According to LDA, Ca$_2$ZnO$_2$Cl$_2$ [I4/mmm, no. 139] (remark: doubtful: it includes the strain energy of another functional's geometry) has a formation energy from the elements of -2.5 eV/atom. According to rSCAN, CaZn$_2$Ga$_2$ [P4/nmm, no. 129] (remark: doubtful: it includes the strain energy of another functional's geometry) has a formation energy from the elements of -0.4 eV/atom. At the LDA level, Co$_2$Cu [I4/mcm, no. 140] (remark: doubtful: it includes the strain energy of another functional's geometry) shows a formation energy from the elements of 0.5 eV/atom. At the r²SCAN level, Co$_2$PdSi$_6$ [Immm, no. 71] (remark: doubtful: it includes the strain energy of another functional's geometry) shows a formation energy from the elements of -0.3 eV/atom. At the PBEsol level, PbLaAlO$_4$ [I4mm, no. 107] shows a formation energy from the elements of -2.7 eV/atom. At the PET-OMat-S (machine-learned potential) level, AlB$_7$N$_8$ [P$\bar{6}$m2, no. 187] (remark: doubtful: it includes the strain energy of another functional's geometry) shows a formation energy from the elements of -0.9 eV/atom. According to SevenNet-l3i5 (machine-learned potential), TiO2 [Pnma] has a formation energy from the elements of -3.0 eV/atom. Experimentally, TiO2 (rutile, P42/mnm) has a formation enthalpy of -945 kJ/mol, or -3.26 eV/atom (298 K). According to PBE, ordered CdHf$_{0.5}$Zr$_{0.5}$O$_3$ [I4/m, no. 87] has a formation energy from the elements of -2.4 eV/atom.